First-principles data

With r2SCAN+rVV10, we obtain for the orthorhombic InWO4(010) surface (space group Cmmm) (10.5 Å film) a calculated bandgap energy of 0.0 eV.
With HSE, we obtain for orthorhombic GaPd8Ge2 (space group Immm) a calculated bandgap energy of 0.0 eV.
With SOGGA, we obtain for Co4Fe3Ni (space group P-4m2) a calculated bandgap energy of 0.0 eV.
Calculations on the monoclinic Pd8SbSe2(100) surface (space group C2/m) (13.9 Å film) with GGA-PBEsol yield a calculated bandgap energy of 0.0 eV.
Calculations on the orthorhombic AuNi2La2(110) surface (space group Cmmm) (11.3 Å film) with r²SCAN yield a calculated bandgap energy of 0.0 eV.
Calculations on a (010)-oriented film of Au5Sc (about 8 Å thick) with r²SCAN yield a calculated bandgap energy of 0.0 eV.
With HSE, we obtain for tetragonal WV (space group P4/nmm) a calculated bandgap energy of 0.0 eV.
With HSE, we obtain for Cu3PS2Se2 (space group Fmm2) a calculated bandgap energy of 1.4 eV.